formula  space group  case  theory  remark  result  lab value
α-PbO2  Pbcn  -  r²SCAN+rVV10  -  G 46 GPa; Young modulus 123 GPa  -
Al$_6$HfLi  P4/mmm  -  DFT-r2SCAN  -  average volume per atom 16 Å^3/atom  -
AsO$_{48}$Sr$_{24}$W$_7$  P-1  -  r²SCANh  -  average volume per atom 14 Å^3/atom  -
CrOCl  Pmmn  -  DFT-HSE06  -  computed band gap E$_g$ 3.3 eV  band gap = 3.2 eV
AlLi$_4$O$_6$Sb  C2  -  DFT-r2SCAN  -  bulk elastic modulus 114 GPa  -
Fe$_{13}$Ir$_3$  P4/mmm  -  DFT-r2SCAN  39% if the elements aren't told apart  fractional area of the dominant set of symmetry-equivalent faces on the Wulff polyhedron 26 %  -
CaFe$_3$O$_{12}$Ti$_4$  Im-3  -  r²SCAN+U  -  G 113 GPa; Young modulus 288 GPa  -
Zn3In2Se6  R3  (10-11) surface  r²SCAN+rVV10  may be polar  surface energy per unit area 0.6 J/m²  -